crystal; symmetry; system; theory; E_vac − E_CBM [eV]
Ag3Ga2AlSe6 (105) surface; I-4; terminated by Ag over Se, Ag, AlSe, Se, GaSe, Ag, Se, Ag and AlSe, from the bulk band edges; HSE06 hybrid DFT; 4.36
Mg2AsN3 (010) surface; Cmc21; terminated by N over Mg2As, from the bulk band edges; r2SCAN meta-GGA; 2.04
BaMgCoF6 (112) surface; C2/c; terminated by 4 F over MgCo, from the bulk band edges; r²SCAN+U; 2.33
USb2O6 (001) surface; C2/m; terminated by O over Sb, from the bulk band edges; r²SCAN+rVV10; 4.46
Cu2Al2SeS3 (110) surface; C2; terminated by Se over Al, from the bulk band edges; r2SCAN meta-GGA; 3.56
Ca4FeN4 (011) surface; Ibca; terminated by N over half a plane of N, Ca, Fe, Ca, Ca, 2 N, 2 Ca and N, from the bulk band edges; HSE06 hybrid DFT; 1.84
CdBeS2 (010) surface; Pmc21; terminated by S over Be, from the bulk band edges; HSE06 hybrid DFT; 3.68
MnTaO4 (010) surface; P2/c; terminated by 2 O over Mn, from the bulk band edges; HSE06 hybrid DFT; 4.80